Calculated properties

In2Al2PAs3 (P-4m2)
functional: DD-r2SCANH
calculated minimum direct band gap: 1.917 eV

LiHg2AlSe4 (I-4), (110) in-plane biaxial strain of +3%, no out-of-plane cell relaxation
functional: HSE06
calculated minimum direct band gap: 1.574 eV

GaAl2N2As (P21)
functional: DD-r2SCANH
calculated minimum direct band gap: 3.499 eV

CaPtAs2O8 (C2/m)
functional: HSE06
calculated minimum direct band gap: 3.514 eV

ordered Ga0.6Al0.4As (I-4m2)
functional: DSH
calculated minimum direct band gap: 2.008 eV
expt.: Ga0.6Al0.4As (alloy, F-43m): band gap 1.92 eV (film, 296 K, band-edge photoluminescence peak energy, composition by AES)

ordered Mg0.2Cd0.8Se (R3m), +1.2% (0001) biaxial strain
functional: vdW-DF-cx
calculated minimum direct band gap: 0.692 eV

CsCu3O2 (P-3m1)
functional: PBEsol+D3(BJ)
calculated minimum direct band gap: 1.625 eV

chalcopyrite zinc tin arsenide, -1.6% [001] uniaxial strain
functional: evGW0@r2SCAN
calculated minimum direct band gap: 0.621 eV
expt.: unstrained ZnSnAs2 (I-42d): band gap 0.7 eV

yttrium niobate (P2/c), same cell size and shape as InNbO4
functional: GW (G0W0@r2SCAN)
calculated minimum direct band gap: 5.393 eV
expt.: unstrained YNbO4 (C2/c): optical gap 4.3 eV (luminescence excitation spectrum)

InHCl (I4/mmm), P = 4 GPa
functional: HSE06
calculated minimum direct band gap: 3.196 eV

TeSe2 (R-3m), +0.5% uniaxial strain along [1-100]
functional: r2SCANh
remark: doubtful
calculated minimum direct band gap: 0.533 eV

ordered AlP0.6Sb0.4 (R3m)
functional: HSE06
calculated minimum direct band gap: 1.318 eV

Zn2Cd2Se3Te (Pm)
functional: HISS
calculated minimum direct band gap: 1.451 eV

rock-salt InN (Fm-3m), -3% uniaxial strain along [110]
functional: HSE06
calculated minimum direct band gap: 1.986 eV
strain-induced change in total energy: 11.14 meV/atom
longitudinal stress in uniaxial tension (+) or compression (−): -9.760 GPa
expt.: unstrained InN (wurtzite, P63mc): band gap 0.7 eV (298 K, approximate)

CsNaI2 (P4/nmm)
functional: HSE06
calculated minimum direct band gap: 4.517 eV

InGaAl2Sb4 (P-42m)
functional: HSE06
calculated minimum direct band gap: 1.110 eV